Calculations on the bond-breaking step RhF6* → RhF5* + fluorine adatom on rhodium (111) with a preadsorbed C2H5 density of 5.0 nm⁻² (in-plane cell area 1.01 nm²) with harmonic transition-state theory on r2SCAN+rVV10//rev-vdW-DF2 (remark: the same calculation in rev-vdW-DF2 missed its lab check on clean surfaces' barriers; the energy of spin polarization is rev-vdW-DF2's; the slab's lower magnetic state isn't used; may be too fast, as any rise to the separated fragments isn't counted) yield a lg(k_fwd/s⁻¹) at 200 °C of 2.2, a lg(k_fwd/s⁻¹) at 300 °C of 4.2 and a lg(k_fwd/s⁻¹) at 400 °C of 5.6.
Calculations on a H interstitial defect complexed with a missing Ca atom (H_i–v_Ca) in α-calcium fluoride (charge -1, C2v symmetry, local vibrational mode: the 3rd highest of 4, a bend or wag of H across its bonds to F and F) with RPBE at r2SCAN's lattice yield a harmonic vibrational frequency (72-site supercell, single k-point) of 1187 cm-1.
With r²SCAN, we obtain for a S interstitial defect (S_i) in titanium monocarbide in Fm-3m, no. 225 (another low-energy configuration, substitutional S on the C sublattice with the ejected C left off-lattice, S with 6 Ti and 3 C neighbors and 0.03 Å from the closest C site of the perfect crystal) (remark: not checked against measurements; the lowest interstitial has a host atom off its site, which may take a high barrier to reach) an energy above the r2SCAN most stable configuration, 6-fold Ti-coordinated S with host C shifted from its lattice positions, ZPE not included of 0.09 eV.
Calculations on the decomposition of surface-bound CH3CH2I to surface-bound C2H5 and I on Ir(111) with 7.8 coadsorbed Cl atoms per nm² (in-plane cell area 1.03 nm²) with optB88-vdW//rev-vdW-DF2 (remark: the same calculation in rev-vdW-DF2 missed its lab check on clean surfaces' barriers; the barrier may be too high, as the path starts above the reactants' lowest state; the layer rearranges into a higher form than its reference, and a lower one may exist; the search may have missed a lower arrangement of the layer; a lower path, on which other bonds change too, may exist) yield an intrinsic activation energy of the surface step, from the adsorbed reactant of 1.69 eV, a transition-state energy referenced to the vapor-phase reactant of 1.15 eV and a transition-state destabilisation relative to the clean surface, both energies referenced to the gas (positive = less stable) of 2.06 eV.
Calculations on BP (F-43m) at 3.12% C occupancy of the P site (1.3×10²¹ C atoms per cm³) (periodic dopants in the neutral charge state, lattice vectors of the r2SCAN-relaxed undoped host, spin-orbit effects omitted) with r²SCAN (remark: the same calculation in HSE06 missed its lab check) yield a free-hole optical mass m_opt of 0.419 m₀ and an unscreened free-carrier plasma energy of 2.10 eV.
Calculations on a Zn atom (bonded to 4 O; 3.53 Å from the defect) at an O vacancy (charge 0; the missing O was bonded to 2 In and 1 Ga; nearest metals Ga at 1.5 Å, In at 1.7 Å, In at 2.5 Å, Ga at 2.8 Å and Zn at 3.1 Å) in amorphous mixed oxide of indium, gallium and zinc in the atomic proportions 2:3:1 with r²SCAN (remark: not checked against measurements; a learned potential made the glass; with the core hole its sign may differ) yield an initial-state zinc 1s core-electron binding energy minus its mean value in the film without defects of -0.39 eV and a ΔEB(Zn 1s, initial state) with respect to the same site in the defect-free cell of 0.01 eV.
With r2SCAN on HSE06 geometries, we obtain for Fe on the Ge site (FeGe) in rutile germanium oxide in P42/mnm, no. 136 (charge +1, spin 3/2, about D2h symmetry, nucleus: Ge with 6 O at 1.87 to 1.97 Å, 3.47 Å from the atom with the most spin, mean of 4 alike) (remark: the sign means little, as η is near 1) a nuclear quadrupole coupling constant CQ of ⁷³Ge of -20.4 MHz.
Calculations on one H2 molecule in vitreous SnO2 (site of lowest insertion energy in one supercell, nearest atom of the unperturbed glass 2.32 Å from its center, tightest contact H–O 2.01 Å, thermal motion neglected) with r2SCAN+rVV10 (remark: a learned potential made the glass; for the intact gas, which may also react with the glass) yield a net molecular charge (Bader) of 0.00 e, a molecular bond length of 0.754 angstrom, a max. glass-atom displacement of 0.09 angstrom and a glass-network distortion energy ΔE_dist of 0.05 eV.
Calculations on gaseous LaH2(NH2) (name: amidodihydridolanthanum) with G0W0@ωB97X-D3(BJ)//ωB97X-D3(BJ) (remark: not checked against measurements) yield an electron binding energy of occupied level 7, numbered downward from the highest with degenerate levels taken together of 25.7 eV and an electron binding energy of occupied level 8, numbered downward from the highest with degenerate levels taken together of 26.6 eV.
Calculations on the band of the bend of SiH bonded to Ge and two Si (2 modes per cell) at the reacting site after the step SiH3Cl(g) → SiH2Cl* + H* (at the two atoms of one dimer (bare Si and bare Ge)) on clean Si(001)-2×1 (2.4 nm² cell) with rev-vdW-DF2 (remark: not checked against measurements; the product may have lower forms) yield an infrared intensity per cell for polarization perpendicular to the surface of 0.3 km/mol.
With HSE06-D3(BJ)//r2SCAN+rVV10, we obtain for the etch step (*Ge)2(*GeH)GeH + HBr(g) → (*Ge)(*GeH)GeHBr + *GeH (HBr breaking the Ge-Ge back bond) on H/Ge(100)-(2×1) with H-Ge-Ge-H dimers (simulation cell of 1.28 nm²) (remark: not checked against measurements) an energy of adsorption before reaction (negative = favourable) of -0.29 eV and an energy of reaction (infinitely separated reactants to product) of -0.04 eV.
Calculations on Ni(CH2CHCH2)2 adsorbed on Al-terminated NiAl(100) with rev-vdW-DF2 (remark: this method missed its lab check) yield an adsorption energy ΔE_ads (exothermic negative) of -3.70 eV and a ΔEf (vs. Ni(s), CH4(g), H2(g)) of 3.61 eV.
Calculations on an In atom (bonded to 4 O at 2.09 to 2.15 Å and 1 F at 2.24 Å; bonded to the added F; 0.7 Å into the amorphous Al2O3 from the interface) at an O vacancy with added F (charge +1; 1.2 Å into the amorphous In3GaZn2O8 from the interface) in a stack of amorphous Al2O3 on amorphous In3GaZn2O8 with HSE06 ΔSCF (remark: atoms' shifts narrowly missed their lab check; one small model of the interface) yield an EB(In 3d, with defect) − EB(In 3d, same atom without defect) of 0.76 eV.
With HISS, we obtain for a W interstitial defect (W_i) in zinc blende gallium(III) arsenide (spin-polarized, total moment 2 μB at charge state +2 and 1 μB at charge state +1) a total mass-weighted distortion ΔQ (+2/+1) of 2.87 amu^½ Å and a largest atomic displacement between the +2 and +1 charge states of 0.12 angstrom.
Calculations on an O atom (bonded to 2 In and 1 Zn; to 2 In and 2 Zn without the defect; 1.68 Å from the defect) at interstitial H (charge +1; as a hydroxyl; nearest metals Zn at 2.4 Å, In at 2.5 Å, In at 2.6 Å, In at 2.7 Å and In at 3.0 Å) in amorphous mixed oxide of indium, gallium and zinc in the atomic proportions 5:1:6 with LAK on r2SCAN geometries (remark: such values missed their lab check; a learned potential made the glass; the structure isn't a minimum in HSE06) yield a ¹⁷O quadrupolar coupling constant C_Q of 2.29 MHz.
With PBEsol on HSE06 geometries, we obtain for a Ru interstitial defect (Ru_i) in wurtzite gallium(III) nitride in P63mc, no. 186 (charge +1, spin 1/2, about Cs symmetry, nucleus: Ru with 6 N at 2.21 to 2.50 Å and 6 Ga at 2.28 to 2.69 Å, part of the defect and with the most spin) (remark: not checked against measurements; this charge is never the stable one) a CQ(¹⁰¹Ru) of -91.6 MHz.
Calculations on the band of the antisymmetric C-H stretch of CH2 bonded to C and Ru (one mode per cell) at the reacting site after the step Pt(MeCp)Me3 → C9H15Pt* + H* (Pt(MeCp)Me3 dissociates at a C-H bond of the ring's methyl) on bare Ru(0001) (1.0 nm² cell) with r2SCAN+rVV10 (remark: such values missed their lab check in r2SCAN+rVV10; the product may have lower forms) yield a harmonic vibrational wavenumber ν̃ of 3117 cm-1, a Morse-corrected vibrational frequency of 2984 cm-1 and a harmonic frequency of the deuterated isotopologue (D replacing H) of 2316 cm-1.
Calculations on a single Mg adatom on hydroxylated monoclinic HfO2(-111), with 2.3 terminal OH and 2.3 bridging OH per nm² (unreacted with the surface) with r2SCAN+rVV10 (remark: this method missed its lab check) yield an Eb = E_slab + E_atom − E_slab+atom of 0.85 eV.
Calculations on an extra Co atom in amorphous La2Hf2O7 (charge +1, Fermi level at mid-gap, mean over cells' lowest sites) with PBEsol on r2SCAN geometries (remark: not checked against measurements; a learned potential made the glass; the glass settled further in some cells) yield a solution energy referenced to bulk Co of 1.80 eV and an E_sol (ref. free Co atom) of -4.02 eV.
Calculations on the aqueous cleavage of the Si-As bond of SiH2(OH)-AsH2 (a cluster model of arsenic-doped silicon) by HF2⁻ with NH4⁺ (3 additional explicit water molecules, 1 M preassociated etchant, associative pathway) with r2SCAN-D4/SMD//B3LYP-D4 (remark: this method missed its lab check; the change with temperature is unreliable) yield a log10 k (Eyring, per bond, k in s⁻¹, 80 °C, 1 M preassociated etchant) of 4.8.
With r2SCAN-D4//ωB97X-D3(BJ), we obtain for the gas-phase dissociative ionization e⁻ + LaCl3(NMe3) → LaCl3⁺ + NMe3 + 2 e⁻ (remark: not checked against measurements) a thermodynamic threshold energy at 0 K of 11.31 eV.
Calculations on an extra K atom in amorphous TaC (relaxed from the largest voids, mean over sites) with RPBE on r2SCAN geometries (remark: the same calculation in r2SCAN missed its lab check; a learned potential made the glass; the glass settled further at some sites; other atoms move most in some hops; single hops understate the barrier to diffusion) yield a migration barrier of the lowest-energy single hop, relative to its starting site of 2.17 eV.
With G0W0@ωB97X-D3(BJ)//ωB97X-D3(BJ), we obtain for gaseous Hf(NH2)2(NMe2) (name: diamido(dimethylamido)hafnium) (remark: not checked against measurements) an electron binding energy of occupied level 7, numbered downward from the highest with degenerate levels taken together of 13.1 eV, an electron binding energy of occupied level 8, numbered downward from the highest with degenerate levels taken together of 13.2 eV, an electron binding energy of occupied level 9, numbered downward from the highest with degenerate levels taken together of 13.8 eV, an electron binding energy of occupied level 10, numbered downward from the highest with degenerate levels taken together of 15.1 eV, an electron binding energy of occupied level 11, numbered downward from the highest with degenerate levels taken together of 15.4 eV and an electron binding energy of occupied level 12, numbered downward from the highest with degenerate levels taken together of 15.8 eV.
Calculations on V_O near the HfSiO4/Si(001) interface (0.7 Å into the amorphous HfSiO4 from interface 2, the lower (001) face of Si against HfSiO4, at a site bonded to 2 Hf + 1 Si, Fermi level at the VBM of Si, against O2 molecules) with HISS (remark: one site in one model; not checked against measurements) yield a formation energy, charge state +1 of 5.50 eV and a formation energy, charge state 0 of 5.60 eV.
With ωB97X-D3(BJ), we obtain for the product complex of the gas-phase silylation Mo(CH2CHCH2)Cp(CO)2 + Si2Cl6 → Mo(SiCl3)Cp(CO)2 + SiCl3CH2CHCH2 (2S+1 = 1) a molybdenum–carbon distance for the bond that the reaction cleaves of 2.30 angstrom, a Mayer bond order (MBO) of the Mo–C bond cleaved during the reaction of 1.32, a scissile Si–Si bond distance of 6.58 angstrom, a MBO(Si–Si), bond broken by the reaction of 0.00, a d(Mo–Si) for the bond formed by the reaction of 2.48 angstrom and a molybdenum-silicon bond order from Mayer analysis for the bond that the reaction forms of 0.90.
Calculations on the reaction Al(CH3)2F* → Al(CH3)2* + F* on Pt(111) with harmonic transition-state theory on RPBE//rev-vdW-DF2 (remark: the barrier may be far too high, as the path may not begin at the reactant's lowest pose; a reactant or product has no intact minimum) yield a log10 of the reaction probability per gas-surface collision at 300 °C of -9.5.
Calculations on a C atom (in a molecule with no bond to the surface; bonded to N and 3 C; one of 2 alike) of intact adsorbed Mo(NtBu)2(NMe2)2 on SiO2(101) (α-cristobalite, OSiMe3: 2.4 nm⁻², OH: 2.4 nm⁻²) (at a coverage of 0.61/nm²) with r2SCAN on r2SCAN+rVV10 geometries (remark: one of several forms of this termination) yield an initial-state Bader charge of C (no core hole) of 0.47 e, a C Bader charge (core-hole state, incl. hole charge) of -0.66 e and a number of electrons gained by the adsorbate on core-hole formation from Bader analysis, which overestimates the charge transfer of 0.05.
Calculations on a Zn atom (neighbours O at 1.94, 2.02 and 2.04 Å; nearest metal Zn at 2.61 Å; 2.03 Å from the defect) with the most spin in its sphere at an O vacancy holding one H (charge 0; as H on metal; the missing O was bonded to 1 Ga and 3 Zn; nearest metals Ga at 2.0 Å, Zn at 2.0 Å, Zn at 2.3 Å, Zn at 2.4 Å and Ga at 3.6 Å) in amorphous Ga-Zn oxide (Ga:Zn = 1:2) with LAK on r2SCAN geometries (remark: a learned potential made the glass; this form is never the stable one in HSE06) yield a s-projected atomic spin population (PAW sphere) of 0.087 electrons, a np↑ − np↓ within the atomic PAW sphere of 0.076 electrons and a d-orbital spin population in the atom's PAW sphere of -0.002 electrons.
Calculations on scandium trialuminide in Pm-3m, no. 221 (L1_2 structure, uniaxial strain normal to (100), lateral lattice fixed) with GGA-PBEsol (remark: past the first instability in r2SCAN) yield a true stress in tension at 15% strain of 15.6 GPa, a true stress in tension at 18% strain of 16.4 GPa, a true stress in tension at 21% strain of 17.1 GPa, a true stress in tension at 24% strain of 17.8 GPa, a true stress in tension at 27% strain of 18.3 GPa and a true stress in tension at 30% strain of 18.4 GPa.
With GGA-PBEsol, we obtain for a random distribution of F on the Cu sublattice of copper in Fm-3m, no. 225 (defect-to-lattice-site ratio 5.8:100) (remark: many defects may have changed form on relaxing) a DOS at EF of 0.29 states/(eV atom).
Calculations on a Zn atom (bonded to 4 O; 3.93 Å from the defect) at an O vacancy (charge 0; the missing O was bonded to 2 Ga and 1 Zn; nearest metals Ga at 1.4 Å, Ga at 1.7 Å, Zn at 2.3 Å, Ga at 3.1 Å and Ga at 3.1 Å) in amorphous gallium zinc oxide with an atomic Ga:Zn ratio of 2:1 with r²SCAN (remark: not checked against measurements; a learned potential made the glass; with the core hole its sign may differ) yield an initial-state zinc 1s core-electron binding energy minus its mean value in the film without defects of -0.58 eV and a ΔEB(Zn 1s, initial state) with respect to the same site in the defect-free cell of 0.01 eV.
With harmonic transition-state theory on optB88-vdW//rev-vdW-DF2, we obtain for Rh(CH2CHCH2)(CO)2* dissociating into Rh(CO)2* and CH2CHCH2* on Si-terminated RhSi (MnP type) (011) (indexed with b < a < c) precovered with 12.6 Si per square nanometre (in-plane cell area 1.58 nm²) (remark: the same calculation in rev-vdW-DF2 missed its lab check on clean surfaces' barriers; an adsorbed state may be short-lived; the search may have missed a lower arrangement of the layer; may be too fast, as any rise to the separated fragments isn't counted) a lg(k_fwd/s⁻¹) at 200 °C of 12.0, a lg(k_fwd/s⁻¹) at 300 °C of 12.4 and a lg(k_fwd/s⁻¹) at 400 °C of 12.7.